Calculated properties

Ni5Al (P-62m, No. 189) | EAM (force field) | lowest ω_opt(Γ) (< 0 if imaginary): 146.4 1/cm
Ba2CaS3 (Immm, No. 71), (001) face, 13.0 Å thick film | GW (G0W0 from r2SCAN) | calculated energy gap: 3.92 eV
In4GaN5 (Imm2), (100) surface, 3.4 Å film | r²SCAN | ionization energy: 5.44 eV
MgCd3Zn2O6 (Cm, No. 8), neutral antisite cadmium on the zinc sublattice (site 1 of 2), cell size N_atoms = 24 | HSE06 | calculated largest eigenvalue gap in the neighborhood of the Fermi level: 1.748 eV | calculated E_gap (HOMO-LUMO): 1.748 eV
CaSn2 (R-3m, No. 166), indium substitutional on tin (6-fold site), on 1 of 16 sublattice sites | HSE06 | DOS within ~0.4 eV of EF: 0.101 states/eV per atom
MgYPt2 (P4/mmm, No. 123), (110) face, 4.9 Å thick film | HSE06 (remark: doubtful) | work function φ: 3.56 eV
Ag2Cu3 (P4/nmm), Cd substituting for Ag (13-fold site), 1 in 16 | BEEF-vdW | substitution energy: -0.19 eV
MgNiSi3 (I4mm), neutral Si vacancy (5-fold site), 25-atom cell, from the pure elements | r2SCAN-L (remark: doubtful: it includes the strain energy of another functional's geometry) | ΔEf: 1.02 eV
W2Ag2CuAl3 (P4mm, No. 99), zirconium substitutional on tungsten (next to 4 Ag, 4 Al and 4 Cu), on 1 of 8 sublattice sites | r²SCAN | a: 3.807 Å | c lattice constant: 8.507 Å | mean dopant-site bond length (CN = 12): 2.832 Å | volumetric strain based on volume per atom: 1.757 %
B4As3P (P-43m, No. 215) | PBEsol (remark: doubtful) | average high-frequency dielectric constant: 9.797 | directionally averaged long-wavelength refractive index: 3.130
D024 TiPt3, molybdenum substitutional on titanium (site 1 of 2), on 1 of 8 sublattice sites | r2SCAN+SOC | DOS within ~0.4 eV of EF: 0.572 states/eV per atom
Ta3Mo (Pmma), (001) surface, 9.2 Å film | r2SCAN+SOC | calculated energy gap: 0.00 eV
Li3UO4 (I4/mmm, No. 139), (100) face, 11.1 Å thick film | PBEsol+U | net spin moment: 0.12 μB/atom
Hf3ZrPt4Pd8 (I4/mmm) | r²SCAN | E_form: -0.99 eV/atom
AgZn2GaSe4 (Pm) | r²SCAN | a: 6.748 Å | length of lattice vector b: 4.000 Å | c lattice constant: 7.108 Å
TiAuAl (I4mm, No. 107), (110) face, 6.2 Å thick film | r²SCAN | mean distance to the closest neighbouring atom: 2.689 Å | extent of the slab's atomic coordinates along the surface normal: 4.247 Å | shortest nearest-neighbor distance: 2.652 Å
Rb3KSn2I12 (P1, No. 1) | MACE-MPA-0 (machine-learned potential) | bulk modulus B0: 8 GPa
MgAu2AgAl2 (P-3m1, No. 164), (10-10) face, 15.5 Å thick film | N12 (remark: doubtful: it includes the strain energy of another functional's geometry) | specific surface energy: 1.34 J/m²
Mo3MnGa2C2 (P3m1), (11-20) surface, 6.0 Å film | PET-OMat-S (machine-learned potential) | specific surface energy: 2.11 J/m²
HfPtNiZn (I-4m2), neutral Ni-on-Pt antisite, 32-atom cell | r²SCAN | avg. 1NN radial relaxation around the defect (+ outward, − inward): -0.044 Å | max. displacement of host atoms: 0.086 Å
LaCuGa (P-62m) | PET-OMAD-S (machine-learned potential) | bulk modulus B0: 75 GPa
W4Mo3 (C2/m, No. 12) | MACE-MPA-0 (machine-learned potential) | volume per atom: 15.9 A^3/atom
Al5P3Sb2 (Imm2) | HSE06 | a: 4.059 Å | length of lattice vector b: 20.29 Å | c lattice constant: 5.746 Å | D_calc: 3.308 g/cm³ | mean distance to the closest neighbouring atom: 2.433 Å | shortest nearest-neighbor distance: 2.384 Å
Ba2Au5Ge3 (P-4m2, No. 115), neutral gold monovacancy (site 2 of 4), 30-atom supercell, referenced to the pure elements | r²SCAN | ΔEf: 0.63 eV
TaRu6Al5 (C2/m), Ni substituting for Ru (next to 7 Al, 6 Ru and 1 Ta), 1 in 18 | r²SCAN | a: 4.262 Å | length of lattice vector b: 12.72 Å | c lattice constant: 6.029 Å | mean dopant-site bond length (CN = 14): 2.769 Å | volumetric strain based on volume per atom: -0.496 %
CaInGe (P63/mmc, No. 194), neutral antisite calcium on the indium sublattice, cell size N_atoms = 36 | HSE12 | DOS within ~0.4 eV of EF: 0.095 states/eV per atom
Na3Sr3Sb2Bi, (10-10)-cut slab, ~14 Å thick, indexed on the ordered crystal's axes, outermost Sr replaced by Eu | HSE06 | ionization energy: 3.18 eV
TaV5C4, (100) film, about 12 Å thick (on the ordered crystal's own axes) | HISS+SOC (remark: doubtful: the run may have ended in a false, metastable or unconverged electronic or spin state) | work function φ: 4.23 eV
HfZrTiTe3Se3 (Cm) | r2SCAN+rVV10 (remark: doubtful: it includes the strain energy of another functional's geometry) | mixing energy relative to HfZrTiTe6 and HfZrTiSe6 in the Cm structure: 1.405 meV/atom
AgCu2TiS4 (I-42m, No. 121), selenium substitutional on sulfur, on 1 of 16 sublattice sites | r2SCAN+rVV10+SOC | DOS within ~0.4 eV of EF: 0.645 states/eV per atom
PdTe2 (P-3m1) | LDA | DOS within ~0.4 eV of EF: 0.500 states/eV per atom
TiTa3O6 (R-3, No. 148), chlorine substitutional on oxygen (4-fold site), on 1 of 24 sublattice sites | r²SCAN | calculated largest eigenvalue gap in the neighborhood of the Fermi level: 0.520 eV | calculated E_gap (HOMO-LUMO): 0.000 eV